DFT results

Calculations on GaAlO$_3$ in Pna2$_1$ with r2SCAN yield a maximum TSM electromechanical coupling k² of 2.2 %, a largest effective transverse piezoelectric coefficient of a clamped film of 0.45 C/m2 and an energy harvesting figure of merit in the optimum orientation of 1.6 GPa.
With r2SCAN, we obtain for K$_2$PbP$_4$O$_{12}$ in I-4 a maximum TSM electromechanical coupling k² of 9.2 %, a largest effective transverse piezoelectric coefficient of a clamped film of 0.61 C/m2 and an energy harvesting figure of merit in the optimum orientation of 3.8 GPa.
With r2SCAN+U and HSE06, we obtain for tetragonal BiCoO$_3$ in P4mm a maximum TSM electromechanical coupling k² of 58.8 %, a largest effective transverse piezoelectric coefficient of a clamped film of 4.45 C/m2 and an energy harvesting figure of merit in the optimum orientation of 36.7 GPa.
Calculations on CdGeAsP in Cc with r2SCAN yield a maximum TSM electromechanical coupling k² of 0.2 %, a largest effective transverse piezoelectric coefficient of a clamped film of 0.17 C/m2 and an energy harvesting figure of merit in the optimum orientation of 0.2 GPa.
Calculations on CaAl$_2$SiO$_6$ in Cc with r2SCAN yield a maximum TSM electromechanical coupling k² of 1.0 %, a largest effective transverse piezoelectric coefficient of a clamped film of 0.33 C/m2 and an energy harvesting figure of merit in the optimum orientation of 1.4 GPa.
With r2SCAN, we obtain for Cu$_2$GaBS$_4$ in I-4 a maximum TSM electromechanical coupling k² of 0.2 %, a largest effective transverse piezoelectric coefficient of a clamped film of 0.13 C/m2 and an energy harvesting figure of merit in the optimum orientation of 0.2 GPa.
Calculations on La$_6$FeSn$_2$S$_{14}$ in P3 with r2SCAN and HSE06 yield a maximum TSM electromechanical coupling k² of 17.6 %, a largest effective transverse piezoelectric coefficient of a clamped film of 1.50 C/m2 and an energy harvesting figure of merit in the optimum orientation of 9.6 GPa.
Calculations on α-CrO(OH) in R3m with r2SCAN+U+rVV10 and HSE06 yield a maximum TSM electromechanical coupling k² of 15.3 %, a largest effective transverse piezoelectric coefficient of a clamped film of 0.33 C/m2 and an energy harvesting figure of merit in the optimum orientation of 1.2 GPa.
Calculations on LiNdTi$_2$O$_6$ in Pmc2$_1$ with r2SCAN yield a maximum TSM electromechanical coupling k² of 39.0 %, a largest effective transverse piezoelectric coefficient of a clamped film of 2.33 C/m2 and an energy harvesting figure of merit in the optimum orientation of 14.9 GPa.
Calculations on CdInAsS in R3m with r2SCAN+rVV10 and r2SCAN yield a maximum TSM electromechanical coupling k² of 0.6 %, a largest effective transverse piezoelectric coefficient of a clamped film of 0.14 C/m2 and an energy harvesting figure of merit in the optimum orientation of 0.2 GPa.
Calculations on ZnGaON in Pmc2$_1$ with r2SCAN yield a maximum TSM electromechanical coupling k² of 5.7 %, a largest effective transverse piezoelectric coefficient of a clamped film of 0.85 C/m2 and an energy harvesting figure of merit in the optimum orientation of 8.0 GPa.
With r2SCAN+rVV10 and r2SCAN, we obtain for CuIn$_5$Se$_8$ in P-42m a maximum TSM electromechanical coupling k² of 2.7 %, a largest effective transverse piezoelectric coefficient of a clamped film of 0.27 C/m2 and an energy harvesting figure of merit in the optimum orientation of 0.69 GPa.
With r2SCAN+U and HSE06, we obtain for MnV5O12 in C2 a maximum TSM electromechanical coupling k² of 1.3 %, a largest effective transverse piezoelectric coefficient of a clamped film of 0.15 C/m2 and an energy harvesting figure of merit in the optimum orientation of 0.22 GPa.
Calculations on Ba4O3 in P-43m with r2SCAN+rVV10 and r2SCAN yield a maximum TSM electromechanical coupling k² of 0.3 %, a largest effective transverse piezoelectric coefficient of a clamped film of 0.11 C/m2 and an energy harvesting figure of merit in the optimum orientation of 0.06 GPa.
With r2SCAN+U and HSE06, we obtain for BaMnMoO$_6$ in P312 a maximum TSM electromechanical coupling k² of 0.1 %, a largest effective transverse piezoelectric coefficient of a clamped film of 0.29 C/m2 and an energy harvesting figure of merit in the optimum orientation of 0.47 GPa.
With r2SCAN, we obtain for CsAsF4 in P21 a maximum TSM electromechanical coupling k² of 5.1 %, a largest effective transverse piezoelectric coefficient of a clamped film of 0.21 C/m2 and an energy harvesting figure of merit in the optimum orientation of 0.89 GPa.